Calculated properties

| Compound | Space group | Theory | Mean free path of electrons at 300 K in r2SCAN [nm] |
|---|---|---|---|
| RbCu$_{6}$As$_{2}$ | I4/mmm, No. 139 | phonons alone in r2SCAN, at 300 K | 5.4 |
| potassium graphite (KC$_{8}$) | - | phonons alone in r2SCAN, at 300 K | 20.5 |
| Ac$_{4}$AsS$_{3}$ | I4/mmm, No. 139 | phonons alone in r2SCAN, at 300 K | 8.8 |
| LaPt2B2C | I4/mmm | phonons alone in r2SCAN, at 300 K | 5.1 |
| PtGa | Pnma, No. 62 | phonons alone in r2SCAN, at 300 K | 15.4 |
| ordered Ta$_{0.5}$Nb$_{0.5}$ | Pm-3m, No. 221 | phonons alone in r2SCAN, at 300 K | 2.9 |
| NiCu$_{2}$Al$_{6}$ | I4/mmm, No. 139 | phonons alone in r2SCAN, at 300 K | 18.7 |
| BaCu$_{9}$Zn$_{4}$ | I4/mcm, No. 140 | phonons alone in r2SCAN, at 300 K | 9.0 |
| PrCuIn | P-62m, No. 189 | phonons alone in r2SCAN, at 300 K | 4.1 |
| ZnAl$_{6}$Si$_{2}$ | C2/m, No. 12 | phonons alone in r2SCAN, at 300 K | 9.3 |
| Heusler ScNi$_{2}$Sn | - | phonons alone in r2SCAN, at 300 K | 3.7 |
| MnP-type NiSi | Pnma, No. 62 | phonons alone in r2SCAN, at 300 K | 14.4 |
| Sc$_{4}$O$_{5}$ | I4/m, No. 87 | phonons alone in r2SCAN, at 300 K | 5.0 |
| ScCoAlSi | Cmc2$_{1}$, No. 36 | phonons alone in r2SCAN, at 300 K | 7.0 |
| ScMg$_{9}$N$_{2}$ | R3m, No. 160 | phonons alone in r2SCAN, at 300 K | 17.4 |
| YMgZn2 | Fm-3m | phonons alone in r2SCAN, at 300 K | 12.2 |